Calculated properties

Li2HgSiS3Se [Cc] by PET-OMat-S (machine-learned potential) → vt (polycrystal) 2.069 km s⁻¹, elastic Debye temperature θD 244.4 K
Mn3Co2PtNi2 [Fmm2] by DFT-r2SCAN (remark: doubtful: it relaxed to a cell whose proportions differ from the given one's by over 8%) → vt (polycrystal) 2.736 km s⁻¹, elastic Debye temperature θD 390.7 K
Hf2TiGeO8 [Cmmm] by DFT-r2SCAN → vt (polycrystal) 3.992 km s⁻¹, elastic Debye temperature θD 593.1 K
Zn2SbV3O8 [R-3m] by DFT-PBEsol (remark: not the ground state) → vt (polycrystal) 3.198 km s⁻¹, elastic Debye temperature θD 477.9 K
In4Ga2P3As3 [P-4m2] by DFT-r2SCAN → vt (polycrystal) 2.695 km s⁻¹, elastic Debye temperature θD 304.8 K
Fe4Ir2GaSn [P-4m2], on the lattice of Fe4Ir2GaGe by DFT-PBEsol → vt (polycrystal) 2.454 km s⁻¹, elastic Debye temperature θD 355.1 K
Cs2NaLi2Br5 [P-1] by PET-OMat-S (machine-learned potential) → vt (polycrystal) 1.106 km s⁻¹, elastic Debye temperature θD 110.6 K
MnAl2 [P4/mmm], on the lattice of MnGa2 by DFT-r2SCAN → vt (polycrystal) 4.389 km s⁻¹, elastic Debye temperature θD 568.0 K
Mn2Fe3Ni5 [P4/mmm] by DFT-PBEsol → vt (polycrystal) 3.547 km s⁻¹, elastic Debye temperature θD 534.0 K
CsAlS2 [C2/c] by DFT-r2SCAN → vt (polycrystal) 1.708 km s⁻¹, elastic Debye temperature θD 180.1 K
CsHg2InTe4 [I222] by DFT-PBEsol → vt (polycrystal) 1.052 km s⁻¹, elastic Debye temperature θD 103.2 K
AlMoIrRh [Pmmm] by DFT-HSE06 → vt (polycrystal) 2.090 km s⁻¹, elastic Debye temperature θD 290.7 K
V2NbCo3 [P4/mmm] by HSEsol (remark: doubtful: it relaxed to a cell whose proportions differ from the given one's by over 8%) → vt (polycrystal) 3.613 km s⁻¹, elastic Debye temperature θD 513.3 K
Al2OTe2 [Imm2] by DFT-r2SCAN → vt (polycrystal) 2.020 km s⁻¹, elastic Debye temperature θD 216.5 K
Mn4Ni5 [I4/mmm] by DFT-PBEsol (remark: not the ground state) → vt (polycrystal) 3.351 km s⁻¹, elastic Debye temperature θD 497.9 K
Ta2CrGe3C6 [P3m1] by DFT-r2SCAN → vt (polycrystal) 3.495 km s⁻¹, elastic Debye temperature θD 497.1 K